[r2SCAN meta-GGA] rhombohedral AlNb3O6 in R3m, No. 160: mass density = 5.55 g/cm³, E_hull (compound itself excluded from the hull) = 76 meV/atom, atomisation energy per atom = 6.68 eV/atom, electronic DOS g(EF) = 0.14 per eV per atom